Calculated properties

| crystal | space group | system | method | lowest optical-branch frequency at the BZ center (negative for an imaginary mode) [1/cm] |
|---|---|---|---|---|
| Fr2ZrH6 | P-3m1 | - | DFT (PBEsol) | -730.0 |
| monoclinic C2H2N6O4 | P2_1/c, no. 14 | under an applied pressure of 1.5 GPa | rVV10 | 44.90 |